Compound	Method	VBO (BaF2 − BeAl2O4) [eV]	CBO (BaF2 − BeAl2O4) [eV]
BeAl2O4(010) [Pnma] covered by BaF2(110) [Fm-3m]	r²SCAN+rVV10 with HSE06 band edges	-0.957	-0.529